1. IrF adsorbed on Ir(100): RPBE//rev-vdW-DF2 (remark: the same calculation in rev-vdW-DF2 missed its lab check) ΔEf (vs. Ir(s), HF(g), H2(g)) -0.20 eV
2. Re (No. 194), freestanding [0001]-oriented nanowire, 0.46 nm in diameter,, 5 atoms/cell: RPBE on rescaled r2SCAN geometries (remark: the relaxation wasn't fully converged) density of states at the Fermi level 1.19 states/(eV atom)
3. (100)-oriented Si0.5Ge0.5 in the 2×1 dimer reconstruction with one chemisorbed H at every dimer atom, Cl atom (bonded to Ta; Cl-Ta 2.26 Å) of intact adsorbed TaCl5, adsorbate coverage of 0.82 per nm²: r2SCAN on r2SCAN+rVV10 geometries (remark: one random arrangement of the alloy) ground-state partial charge on Cl from Bader analysis -0.47 e, final-state partial charge on Cl from Bader analysis, including the charge of the core hole 0.13 e, adsorbate's uptake of Bader electrons in response to core ionisation (overstates the charge transfer) 0.22
4. OH adsorbed on Cu(100), with half a layer of Cl in fourfold hollows (c(2×2)), coverage 0.99 per nm², intact: r2SCAN+rVV10 shortest adsorbate–surface O–Cu distance 2.04 Å, largest O-H bond length change upon adsorption -0.004 Å